Calculations on ordered Cd0.5Mg0.5Te [Pmm2, orthorhombic] with DFT-PBEsol yield a lowest optical phonon at the zone centre (negative if imaginary) of 25.48 cm⁻¹.

With DFT-PBEsol, we obtain for NbCu2 [I4/mmm, tetragonal] (at the lattice parameters of NbNi2) a lowest optical phonon at the zone centre (negative if imaginary) of 207.8 cm⁻¹.

With DFT-r2SCAN, we obtain for CsPb2F5 [I4/mmm, tetragonal] (+0.8% [100] uniaxial strain) a lowest optical phonon at the zone centre (negative if imaginary) of 51.24 cm⁻¹, a mean electronic relative permittivity of 3.114 and a long-wavelength refractive index (mean over directions) of 1.765.

Calculations on La2Ge2Te [R-3m] with DFT-r2SCAN yield a lowest optical phonon at the zone centre (negative if imaginary) of 84.55 cm⁻¹.

Calculations on SiP (silicon phosphide) [C2/m, monoclinic] with rVV10 yield a lowest optical phonon at the zone centre (negative if imaginary) of 94.98 cm⁻¹.

With DFT-r2SCAN, we obtain for Cu2CdSiSe2Te2 [C2, monoclinic] a lowest optical phonon at the zone centre (negative if imaginary) of 46.40 cm⁻¹.

Calculations on Hf2RuRh [P4/mmm, tetragonal] with PET-OMat-S (machine-learned potential) yield a lowest optical phonon at the zone centre (negative if imaginary) of 81.15 cm⁻¹.

Calculations on AgCuZnSiSe4 [I-4, tetragonal] (biaxial ε_∥ = +1%, (100) plane) with PET-MAD-S 1.6 (machine-learned potential) yield a lowest optical phonon at the zone centre (negative if imaginary) of 47.23 cm⁻¹.

Calculations on CsInSe [Cmcm, orthorhombic] with DFT-HSE06 yield a lowest optical phonon at the zone centre (negative if imaginary) of 36.59 cm⁻¹.

Calculations on CaRuO4 [I4_1/a, tetragonal] (biaxial ε_∥ = -1%, (001) plane) with MACE-MPA-0 (machine-learned potential) yield a lowest optical phonon at the zone centre (negative if imaginary) of 68.19 cm⁻¹.

With DFT-PBEsol, we obtain for YRuIr [Imma, orthorhombic] a lowest optical phonon at the zone centre (negative if imaginary) of 76.59 cm⁻¹.

With DFT-PBEsol, we obtain for TiCrSe2 [P-31m, trigonal] (remark: doubtful) a lowest optical phonon at the zone centre (negative if imaginary) of 63.82 cm⁻¹.

Calculations on HfCuSn [P6_3mc, hexagonal] (uniaxial ε_[1-100] = +2%, ε_⊥ = 0) with MACE-MPA-0 (machine-learned potential) yield a lowest optical phonon at the zone centre (negative if imaginary) of 92.34 cm⁻¹.

Calculations on SrCaPt2Cd [Imm2, orthorhombic] with DFT-PBEsol yield a lowest optical phonon at the zone centre (negative if imaginary) of 74.97 cm⁻¹.

Calculations on 1T-palladium diselenide (+1% [0001] uniaxial strain) with DFT-PBEsol yield a lowest optical phonon at the zone centre (negative if imaginary) of 111.5 cm⁻¹.

Calculations on ordered Sn0.125Ge0.75Si0.125 [I-4, tetragonal] (biaxial ε_∥ = +1%, (001) plane) with SevenNet-0 (machine-learned potential) yield a lowest optical phonon at the zone centre (negative if imaginary) of 63.25 cm⁻¹.

With MACE-MPA-0 (machine-learned potential), we obtain for CrIr3 [Pm-3m, cubic] (+3% [111] uniaxial strain) a lowest optical phonon at the zone centre (negative if imaginary) of 83.83 cm⁻¹.

With rVV10, we obtain for Sn3S3Se2Te [P3m1, trigonal] a lowest optical phonon at the zone centre (negative if imaginary) of 18.04 cm⁻¹.

Calculations on B2 cobalt aluminide (strained +3% in shear between [001] and [110]) with DFT-r2SCAN yield a lowest optical phonon at the zone centre (negative if imaginary) of 326.9 cm⁻¹.

With PET-OMAD-S (machine-learned potential), we obtain for AgGaCl3Br [P1] (-1% uniaxial strain along [100]) a lowest optical phonon at the zone centre (negative if imaginary) of 31.19 cm⁻¹.

With DFT-PBEsol, we obtain for K2ZnCl4 [I4/mmm] a lowest optical phonon at the zone centre (negative if imaginary) of 54.70 cm⁻¹.

With HSE06+D3, we obtain for Xe (xenon) [P6_3/mmc, hexagonal] (under 3 GPa) a lowest optical phonon at the zone centre (negative if imaginary) of 34.45 cm⁻¹.

With Stillinger-Weber (force field), we obtain for ordered Cd0.5Zn0.5Se0.5Te0.5 [I2_12_12_1, orthorhombic] (under 8 GPa) a lowest optical phonon at the zone centre (negative if imaginary) of 94.91 cm⁻¹.

With DFT-PBEsol, we obtain for CoPtF6 [R-3, rhombohedral] (biaxial ε_∥ = +0.8%, (10-10) plane) a lowest optical phonon at the zone centre (negative if imaginary) of 128.8 cm⁻¹.